Simulation summary

An O atom (bonded to 2 In, 1 Ga and 1 Zn; 3.17 Å from the defect) at an O vacancy (charge +2; the missing O was bonded to 1 In, 2 Ga and 1 Zn; nearest metals In at 2.2 Å, Zn at 2.4 Å, Ga at 2.5 Å, Ga at 2.8 Å and In at 3.1 Å) in amorphous phase of InGaZnO₄ (3 K/ps quench) was studied in HSE06 on r²SCAN geometries (remark: such values missed their lab check; a learned potential made the glass), where its C_Q (e²qQ/h) of ¹⁷O equals 4.41 MHz. An O atom (bonded to 2 In and 1 Ga at 1.82 to 2.12 Å) in amorphous oxide with a metal composition of In:Ga:Zn = 3:1:2 (defect-free, quenched sample 1) was studied in HSE06 on r²SCAN geometries (remark: such values missed their lab check; a learned potential made the glass), where its C_Q (e²qQ/h) of ¹⁷O equals 5.66 MHz. An O atom (bonded to 2 Ga and 1 Zn; 2.87 Å from the defect) at interstitial H (charge +1; as a hydroxyl; nearest metals Zn at 2.4 Å, In at 2.6 Å, Ga at 2.6 Å, In at 2.7 Å and In at 2.8 Å) in amorphous oxide with a metal composition of In:Ga:Zn = 10:1:1 was studied in r2SCAN (remark: such values missed their lab check; a learned potential made the glass), where its C_Q (e²qQ/h) of ¹⁷O equals 4.43 MHz and its EFG asymmetry parameter η equals 0.28. Within r2SCAN, an O atom (of a hydroxyl; neighbours Ga at 1.96 Å (which has 4 O), Zn at 1.99 Å (4 O), Zn at 2.14 Å (4 O); H at 1.017 Å; 1.02 Å from the defect) at interstitial H (charge -1; as a hydroxyl; nearest metals Ga at 2.4 Å, Zn at 2.5 Å, Zn at 2.5 Å, Zn at 2.7 Å and Ga at 2.7 Å) in amorphous In-Ga-Zn oxide (In:Ga:Zn = 1:3:2) (remark: such values missed their lab check; a learned potential made the glass; metals trap two of the electrons, and in HSE06 such forms are almost never as stable as charge +1; includes a lasting rearrangement of the glass; the sign means little, as η is near 1) is found to have a C_Q (e²qQ/h) of ¹⁷O of 3.45 MHz and an EFG asymmetry parameter η of 0.95. An O atom (bonded to 2 In and 1 Ga; 3.97 Å from the defect) at interstitial H (charge -1; as H on metal; nearest metals In at 1.9 Å, In at 2.3 Å, In at 2.7 Å, In at 3.2 Å and Ga at 3.4 Å) in amorphous In-Ga-O with In:Ga = 1:1 was studied in LAK on r²SCAN geometries (remark: such values missed their lab check; a learned potential made the glass; usually not the lowest form at this charge), where its C_Q (e²qQ/h) of ¹⁷O equals 5.00 MHz. An O atom (bonded to 3 In; 3.87 Å from the defect) at interstitial H (charge +1; as a hydroxyl; nearest metals In at 2.5 Å, In at 2.6 Å, In at 2.8 Å, In at 2.9 Å and In at 2.9 Å) in amorphous In-Ga-O with In:Ga = 3:1 was studied in LAK on r²SCAN geometries (remark: such values missed their lab check; a learned potential made the glass), where its C_Q (e²qQ/h) of ¹⁷O equals 5.45 MHz. Within r2SCAN, an O atom (bonded to 4 Zn; 2.71 Å from the defect) at an O vacancy holding one H (charge -1; as H on metal; the missing O was bonded to 2 Ga and 2 Zn; nearest metals Ga at 1.8 Å, Ga at 2.2 Å, Zn at 2.4 Å, Zn at 2.6 Å and Zn at 2.9 Å) in amorphous oxide with a metal composition of In:Ga:Zn = 1:3:6 (remark: such values missed their lab check; a learned potential made the glass; metals trap two of the electrons, and in HSE06 such forms are almost never as stable as charge +1) is found to have a C_Q (e²qQ/h) of ¹⁷O of -2.67 MHz and an EFG asymmetry parameter η of 0.66. Within r2SCAN, an O atom (bonded to 3 Ga; 3.69 Å from the defect) (the higher in coupling of 2 such) at interstitial H (charge -1; as H on metal; nearest metals Ga at 1.5 Å, Ga at 2.9 Å, Ga at 2.9 Å, Ga at 3.0 Å and Ga at 3.3 Å) in a-Ga₂O₃ (remark: such values missed their lab check; a learned potential made the glass; usually not the lowest form at this charge) is found to have a C_Q (e²qQ/h) of ¹⁷O of 6.05 MHz and an EFG asymmetry parameter η of 0.21. Within LAK on r²SCAN geometries, an O atom (bonded to 4 Zn; 3.42 Å from the defect) at interstitial H (charge +1; as a hydroxyl; nearest metals Zn at 2.5 Å, Zn at 2.5 Å, Zn at 2.6 Å, Zn at 2.7 Å and Ga at 3.2 Å) in amorphous oxide with a metal composition of In:Ga:Zn = 1:1:4 (remark: such values missed their lab check; a learned potential made the glass) is found to have a C_Q (e²qQ/h) of ¹⁷O of 2.27 MHz. An O atom (bonded to 2 In, 1 Ga and 1 Zn; 2.94 Å from the defect) at an O vacancy holding one H (charge -1; as H on metal; the missing O was bonded to 1 In, 1 Ga and 2 Zn; nearest metals In at 1.9 Å, Ga at 1.9 Å, Zn at 2.4 Å, Zn at 2.4 Å and Zn at 3.4 Å) in amorphous oxide with a metal composition of In:Ga:Zn = 2:1:3 was studied in r2SCAN (remark: such values missed their lab check; a learned potential made the glass; it may ionize in a larger cell; metals trap two of the electrons, and in HSE06 such forms are almost never as stable as charge +1), where its C_Q (e²qQ/h) of ¹⁷O equals 2.57 MHz and its EFG asymmetry parameter η equals 0.31. Within LAK on r²SCAN geometries, an O atom (bonded to 2 In and 2 Zn; 2.56 Å from the defect) at interstitial H (charge -1; as H on metal; nearest metals In at 1.8 Å, Zn at 2.0 Å, In at 2.8 Å, In at 2.9 Å and Ga at 2.9 Å) in amorphous oxide with a metal composition of In:Ga:Zn = 2:1:1 (remark: such values missed their lab check; a learned potential made the glass; usually not the lowest form at this charge) is found to have a C_Q (e²qQ/h) of ¹⁷O of 3.33 MHz. Within r2SCAN, an O atom (bonded to 2 In and 2 Zn; 2.77 Å from the defect) at interstitial H (charge +1; as a hydroxyl; nearest metals Zn at 2.5 Å, Zn at 2.7 Å, Ga at 2.8 Å, In at 2.8 Å and In at 2.9 Å) in amorphous In-Ga-Zn oxide (In:Ga:Zn = 2:2:1) (remark: such values missed their lab check; a learned potential made the glass) is found to have a C_Q (e²qQ/h) of ¹⁷O of 2.12 MHz and an EFG asymmetry parameter η of 0.79. An O atom (bonded to 3 In at 2.11 to 2.19 Å) in amorphous oxide with a metal composition of In:Ga:Zn = 5:1:3 (defect-free, quenched sample 3) was studied in HSE06 on r²SCAN geometries (remark: such values missed their lab check; a learned potential made the glass; the sign means little, as η is near 1), where its C_Q (e²qQ/h) of ¹⁷O equals -3.38 MHz. An O atom (bonded to 3 In and 1 Ga; 3.02 Å from the defect) at an O vacancy holding one H (charge +1; as H on metal; the missing O was bonded to 3 In and 1 Ga; nearest metals Ga at 1.9 Å, In at 2.2 Å, In at 2.4 Å, In at 2.5 Å and Ga at 3.4 Å) in amorphous oxide with a metal composition of In:Ga:Zn = 2:1:2 was studied in r2SCAN (remark: such values missed their lab check; a learned potential made the glass), where its C_Q (e²qQ/h) of ¹⁷O equals -2.08 MHz and its EFG asymmetry parameter η equals 0.29. An O atom (bonded to 1 Ga and 2 Zn; to 1 In, 1 Ga and 2 Zn without the defect; 3.04 Å from the defect) at an O vacancy holding two H (charge +2; as one H on metal and a hydroxyl; the missing O was bonded to 3 In and 1 Zn; nearest metals Zn at 1.9 Å, In at 2.0 Å, In at 2.3 Å, In at 2.9 Å and Zn at 3.7 Å) in amorphous In-Ga-Zn oxide (In:Ga:Zn = 1:1:2) was studied in LAK on r²SCAN geometries (remark: such values missed their lab check; a learned potential made the glass), where its C_Q (e²qQ/h) of ¹⁷O equals 2.74 MHz. An O atom (bonded to 4 Zn at 1.91 to 1.95 Å) in amorphous In-Zn oxide (In:Zn = 1:5) (defect-free, quenched sample 1) was studied in r2SCAN (remark: such values missed their lab check; a learned potential made the glass), where its C_Q (e²qQ/h) of ¹⁷O equals 0.76 MHz and its EFG asymmetry parameter η equals 0.70. An O atom (bonded to 2 In and 1 Ga at 1.84 to 2.17 Å) in amorphous oxide with a metal composition of In:Ga:Zn = 4:1:1 (defect-free, quenched sample 2) was studied in LAK on r²SCAN geometries (remark: such values missed their lab check; a learned potential made the glass), where its C_Q (e²qQ/h) of ¹⁷O equals -3.64 MHz. An O atom (of a hydroxyl; neighbours Ga at 1.87 Å (which has 5 O), In at 2.18 Å (6 O); H at 0.984 Å; 0.98 Å from the defect) at interstitial H (charge +1; as a hydroxyl; nearest metals Ga at 2.5 Å, Ga at 2.6 Å, In at 2.7 Å, Ga at 2.7 Å and In at 2.9 Å) in amorphous In-Ga-O with In:Ga = 1:2 was studied in r2SCAN (remark: such values missed their lab check; a learned potential made the glass; includes a lasting rearrangement of the glass), where its C_Q (e²qQ/h) of ¹⁷O equals 6.59 MHz and its EFG asymmetry parameter η equals 0.38. Within r2SCAN, an O atom (bonded to 1 In and 2 Ga; 2.62 Å from the defect) at an O vacancy holding one H (charge +1; as H on metal; the missing O was bonded to 1 In and 2 Ga; nearest metals Ga at 1.7 Å, In at 2.0 Å, Ga at 2.8 Å, Ga at 2.9 Å and Ga at 3.3 Å) in amorphous oxide with a metal composition of In:Ga:Zn = 2:3:1 (remark: such values missed their lab check; a learned potential made the glass) is found to have a C_Q (e²qQ/h) of ¹⁷O of 5.40 MHz and an EFG asymmetry parameter η of 0.48. Within LAK on r²SCAN geometries, an O atom (bonded to 3 In at 2.09 to 2.15 Å) (the higher in coupling of 2 such) in a-In₂O₃ (defect-free, quenched sample 2) (remark: such values missed their lab check; a learned potential made the glass) is found to have a C_Q (e²qQ/h) of ¹⁷O of 4.24 MHz. Within r2SCAN, an O atom (bonded to 1 In, 1 Ga and 2 Zn at 1.80 to 2.15 Å) in amorphous oxide with a metal composition of In:Ga:Zn = 5:1:6 (defect-free, quenched sample 2) (remark: such values missed their lab check; a learned potential made the glass) is found to have a C_Q (e²qQ/h) of ¹⁷O of 2.58 MHz and an EFG asymmetry parameter η of 0.81. Within r2SCAN, an O atom (bonded to 3 In and 1 Zn at 1.98 to 2.27 Å) in amorphous In-Ga-Zn oxide (In:Ga:Zn = 3:1:1) (defect-free, quenched sample 4) (remark: such values missed their lab check; a learned potential made the glass) is found to have a C_Q (e²qQ/h) of ¹⁷O of 1.77 MHz and an EFG asymmetry parameter η of 0.79. Within r²SCAN with semicore states, an O atom (bonded to 2 In and 1 Ga at 1.80 to 2.19 Å) in amorphous In-Ga-O with In:Ga = 2:1 (defect-free, quenched sample 1) (remark: such values missed their lab check; a learned potential made the glass) is found to have a C_Q (e²qQ/h) of ¹⁷O of 5.04 MHz. An O atom (bonded to 3 Zn; to 5 Zn without the defect; 3.90 Å from the defect) at interstitial H (charge +1; as a hydroxyl; nearest metals Zn at 2.3 Å, Zn at 2.4 Å, Zn at 2.5 Å, Zn at 2.7 Å and Zn at 3.0 Å) in amorphous Ga-Zn-O with Ga:Zn = 1:5 was studied in HSE06 on r²SCAN geometries (remark: such values missed their lab check; a learned potential made the glass; the sign means little, as η is near 1), where its C_Q (e²qQ/h) of ¹⁷O equals 2.60 MHz. Within LAK on r²SCAN geometries, an O atom (bonded to 2 In and 1 Ga at 1.93 to 2.16 Å) in amorphous oxide with a metal composition of In:Ga:Zn = 4:2:3 (defect-free, quenched sample 6) (remark: such values missed their lab check; a learned potential made the glass) is found to have a C_Q (e²qQ/h) of ¹⁷O of 3.96 MHz.